Simulation summary

| crystal | space group | system | functional | remark | result |
|---|---|---|---|---|---|
| monoclinic Ca2FeN2 | C2/m | C_N center (next to 2 Fe), 1-in-12 replacement | r²SCAN | not the ground state | cell length a 10.83 Å; cell length b 4.960 Å; unit cell dimension c 6.718 Å; avg. dopant–NN distance (2 neighbors) 1.864 Å; relative change in volume per atom 1.314 % |
| orthorhombic SrSnO2 | Pmmn | - | r2SCAN+D3(BJ) | - | cell volume per atom 21 Å^3/atom |
| cubic SrPtGe | P213 | - | GGA-PBEsol | - | electronic DOS in a window of about ±0.4 eV centered on the Fermi energy 0.274 states/eV per atom |
| HfSn2S3Se3 | R3 | - | rVV10 | - | elastic stiffness constant C33 32.30 GPa; elastic stiffness constant C44 7.39 GPa; isotropic Poisson ratio (VRH) 0.298 |
| tetragonal YGe | I41/amd | - | r2SCAN+rVV10 | - | electronic DOS in a window of about ±0.2 eV centered on the Fermi energy 0.659 states/eV per atom |
| monoclinic FeCoNiAu3 | Pm | - | EAM (force field) | doubtful: it relaxed to a cell whose proportions differ from the given one's by over 8% | energy relative to the composition-weighted average of FeCoNi4 and FeCoAu4 in their Amm2 forms -18.12 meV/atom |
| triclinic Sn2Si5CGe6 | P1 | Si_i^{0} center, 28 atoms/cell | GGA-PBEsol | - | calculated energy gap between occupied and unoccupied states 0.000 eV |
| tetragonal Nb3Cu | P4/nmm | Cu_Nb^{0} center (next to 1 Cu and 13 Nb), 32-atom host supercell, Cu-rich regime | PET-OMat-S (machine-learned potential) | - | formation energy 0.7 eV |